{"compound": "reaction Ir(EtCp)(CO)2* → Ir(EtCp)(CO)* + CO* on Ir(111) precovered with 1.9 (EtCp) per nm²", "system": "slab cell with a surface area of 1.61 nm²", "method": "rev-vdW-DF2", "remark": "this method missed its lab check on clean surfaces' barriers; it binds differently on the clean surface", "ΔE_TS relative to the clean surface (gas-phase reference for both) [eV]": 0.79}
{"compound": "splitting of surface-bound SiH2Cl2 into adsorbed SiH2Cl and one chlorine adatom on the silicon-terminated (10-12) face of TaSi2 precovered with 15.7 fluorine atoms per square nanometer", "system": "slab cell with a surface area of 1.53 nm²", "method": "optB88-vdW//rev-vdW-DF2", "remark": "the same calculation in rev-vdW-DF2 missed its lab check on clean surfaces' barriers; the layer has a lower arrangement that the search missed; the surface itself rearranges; counts from the reactant's rearranged layer; the top may be too high, as its layer is in a higher form than the reactant's; the search may have missed a lower arrangement of the layer; may include a further rebuilding of the surface; it binds differently on the clean surface", "ΔE_TS relative to the clean surface (gas-phase reference for both) [eV]": 3.06}
{"compound": "reaction SiH2Cl2* → SiHCl2* + H* on Ru/Si-terminated CsCl-type RuSi(110) precovered with 14.4 Si per nm²", "system": "slab cell with a surface area of 0.97 nm²", "method": "r2SCAN+rVV10//rev-vdW-DF2", "remark": "the same calculation in rev-vdW-DF2 missed its lab check on clean surfaces' barriers; it binds differently on the clean surface", "ΔE_TS relative to the clean surface (gas-phase reference for both) [eV]": 1.95}
{"compound": "the reaction Si2H6* → SiH3SiH2* + H* on Si-terminated PtSi(011) (axes b < a < c) precovered with 5.1 F per nm²", "system": "1.58 nm² cell", "method": "optB88-vdW//rev-vdW-DF2", "remark": "the same calculation in rev-vdW-DF2 missed its lab check on clean surfaces' barriers; it binds differently on the clean surface", "ΔE_TS relative to the clean surface (gas-phase reference for both) [eV]": 0.05}
{"compound": "reaction (CH3)2NNH2* → N(CH3)2* + NH2* on Ru(0001) precovered with 1.9 (MeCp) per nm²", "system": "slab cell with a surface area of 1.59 nm²", "method": "RPBE//rev-vdW-DF2", "remark": "the clean surface's cell may differ in width", "ΔE_TS relative to the clean surface (gas-phase reference for both) [eV]": 0.68}
{"compound": "dissociation of adsorbed Ti(CH3)Cl3 into adsorbed Ti(CH3)Cl2 and Cl on the Si-terminated C54-TiSi2(111) surface precovered with 8.8 CH3/nm²", "system": "slab cell with a surface area of 1.36 nm²", "method": "optB88-vdW//rev-vdW-DF2", "remark": "the same calculation in rev-vdW-DF2 missed its lab check on clean surfaces' barriers; the barrier may be too high, as the path starts above the reactants' lowest state; the surface itself rearranges; the layer rearranges into a higher form than its reference, and a lower one may exist; may include a further rebuilding of the surface; it binds differently on the clean surface", "ΔE_TS relative to the clean surface (gas-phase reference for both) [eV]": 1.92}
{"compound": "H2O(ads) → OH(ads) + H(ads) on Mo(321) at a PhEt precoverage of 1.2 nm⁻²", "system": "1.67 nm² cell, PhEt: ethylbenzene", "method": "r2SCAN+rVV10//rev-vdW-DF2", "remark": "the same calculation in rev-vdW-DF2 missed its lab check on clean surfaces' barriers; the clean surface's cell may differ in width", "ΔE_TS relative to the clean surface (gas-phase reference for both) [eV]": 0.09}
{"compound": "reaction Ni(Me-amd)2* → Ni(CH3NC(CH3)NCH2)(Me-amd)* + H* on Al/Ni-terminated NiAl(110) precovered with 11.0 H per nm²", "system": "1.64 nm² cell, Me-amd: N,N'-dimethylacetamidinate", "method": "RPBE//rev-vdW-DF2", "remark": "the clean surface was searched harder than the layer", "ΔE_TS relative to the clean surface (gas-phase reference for both) [eV]": 0.91}
{"compound": "decomposition of Al(CH3)2Cl* to Al(CH3)2* + Cl* over Al/Rh-terminated RhAl(110) in the presence of coadsorbed CH3 (7.9 nm⁻²)", "system": "slab cell with a surface area of 1.01 nm²", "method": "rev-vdW-DF2", "remark": "this method missed its lab check on clean surfaces' barriers; the saddle has no imaginary mode on a rigid slab; the layer rearranges into a higher form than its reference, and a lower one may exist; it binds differently on the clean surface", "ΔE_TS relative to the clean surface (gas-phase reference for both) [eV]": 3.34}
{"compound": "the reaction Rh(CH2CHCH2)3* + H* → Rh(CH2CHCH2)2* + CH3CHCH2* on Rh(211) precovered with 11.2 H per nm²", "system": "1.78 nm² cell", "method": "rev-vdW-DF2", "remark": "this method missed its lab check on clean surfaces' barriers; a lower path, on which other bonds change too, may exist; the clean surface's value is doubtful; the barrier may be too low, as DFT didn't follow the whole path; the clean surface's cell may differ in width; it binds differently on the clean surface", "ΔE_TS relative to the clean surface (gas-phase reference for both) [eV]": 1.40}
{"compound": "reaction Co(acac)3* → Co(CH3C(O)CHC(CH2)O)(acac)2* + H* on Si-terminated CoSi2(111) precovered with 16.1 Si per nm²", "system": "1.49 nm² cell, acac: acetylacetonate", "method": "optB88-vdW//rev-vdW-DF2", "remark": "the same calculation in rev-vdW-DF2 missed its lab check on clean surfaces' barriers; it binds differently on the clean surface", "ΔE_TS relative to the clean surface (gas-phase reference for both) [eV]": 0.13}
{"compound": "formation of SiCl2SiCl3* and Cl* from Si2Cl6* on the Co/Si-terminated CoSi(100) slab at an initial coverage of 13.7 Si* per nm²", "system": "slab cell with a surface area of 1.17 nm²", "method": "rev-vdW-DF2", "remark": "this method missed its lab check on clean surfaces' barriers; it binds differently on the clean surface", "ΔE_TS relative to the clean surface (gas-phase reference for both) [eV]": 1.35}
{"compound": "surface step SiH3CH3* → CH3* + SiH3* on Si-terminated tetragonal WSi2(112) with a preadsorbed O coverage of 12.9 nm⁻²", "system": "slab cell with a surface area of 1.24 nm²", "method": "RPBE//rev-vdW-DF2", "remark": "the surface itself rearranges; the layer rearranges into a higher form than its reference, and a lower one may exist; may include a further rebuilding of the surface; it binds differently on the clean surface", "ΔE_TS relative to the clean surface (gas-phase reference for both) [eV]": 2.25}
{"compound": "splitting of surface-bound Si2H6 into adsorbed SiH3SiH2 and one hydrogen adatom on the silicon-terminated (111) face of NiSi2 precovered with 9.5 chlorine atoms per square nanometer", "system": "slab cell with a surface area of 1.15 nm²", "method": "optB88-vdW//rev-vdW-DF2", "remark": "the same calculation in rev-vdW-DF2 missed its lab check on clean surfaces' barriers; the surface itself rearranges; the layer rearranges into a higher form than its reference, and a lower one may exist; it binds differently on the clean surface", "ΔE_TS relative to the clean surface (gas-phase reference for both) [eV]": 1.12}
{"compound": "reaction Ir(CO)2* → Ir(CO)* + CO* on Si-terminated IrSi(011) (axes b < a < c) precovered with 15.3 Si per nm²", "system": "slab cell with a surface area of 1.57 nm²", "method": "r2SCAN+rVV10//rev-vdW-DF2", "remark": "the same calculation in rev-vdW-DF2 missed its lab check on clean surfaces' barriers; the barrier may be too high, as the path starts above the reactants' lowest state; the surface itself rearranges; the layer is metastable; the clean surface was searched harder than the layer", "ΔE_TS relative to the clean surface (gas-phase reference for both) [eV]": -0.92}
{"compound": "elementary step Ta(CH3)3Cl2* → Ta(CH3)2Cl2* + CH3* over the Al termination of Al3Ta(110) in the presence of preadsorbed hydrogen (17.2 atoms/nm²)", "system": "slab cell with a surface area of 1.4 nm²", "method": "optB88-vdW//rev-vdW-DF2", "remark": "the same calculation in rev-vdW-DF2 missed its lab check on clean surfaces' barriers; the surface itself rearranges; the layer rearranges into a higher form than its reference, and a lower one may exist; the search may have missed a lower arrangement of the layer; may include a further rebuilding of the surface; only an estimate, as no saddle converged; DFT didn't follow the whole path; the clean surface's value is doubtful; it binds differently on the clean surface", "ΔE_TS relative to the clean surface (gas-phase reference for both) [eV]": 0.50}
{"compound": "the reaction Ni(iPr-dad)2* → Ni(CH3CH(CH3)NCHCHNC(CH3)CH3)(iPr-dad)* + H* on Ni/Si-terminated NiSi(111) precovered with 3.9 I per nm²", "system": "1.54 nm² cell, iPr-dad: 1,4-diisopropyl-1,4-diazabutadiene", "method": "rev-vdW-DF2", "remark": "this method missed its lab check on clean surfaces' barriers; it binds differently on the clean surface", "ΔE_TS relative to the clean surface (gas-phase reference for both) [eV]": 0.70}